Simulation summary

Compound & Case & Functional & Remark & C 1s core-level shift (CLS) referenced to the C atom with H, 2 C and Mg neighbors in an isolated MgCp2 molecule [eV] \\
\hline
surface of dried amorphous SiO2, with exposed Si atoms under strain and 1.4 free OH per square nanometre & C atom (in C5H5; bonded to H and 2 C; one of 4 alike) of reacted MgCp2 (split into C5H5Mg (on O) and C5H5 (on Si)), surface concentration Γ = 0.69 nm⁻² & HSE06 ΔSCF on r2SCAN+rVV10 geometries & not checked against measurements; one small patch, and a learned potential made the glass; the surface is metastable, as it has a lower form; other products may be lower & 0.14 \\